First-principles data

trigonal CdO3S3Zn5 in P3m1
functional: AM05
remark: doubtful: it includes the strain energy of another functional's geometry
formation energy referenced to the P3m1 phases of CdZn5O6 and CdZn5S6: 90.73 meV/atom